DFT results

The (110) surface plane of GdPtSi (I4_1md) (11.6 Å thick layer) was studied in hybrid DFT (HSE06), where its calculated band-gap energy equals 0.00 eV.

Neutral In on the Ta site in Ta3In (Pm-3n) (32-atom cell, Ta-rich growth conditions) was studied in DFT (r2SCAN), where its formation energy E_f equals -0.34 eV.